Simulation summary

Task: estimate the DFT (PBEsol) result for Bi substituting for Sn in SrGaSnH [P3m1] (1 in 9) (remark: doubtful).
Answer: net spin moment of the cell 0.002 μB and largest spin moment on one atom 0.000 μB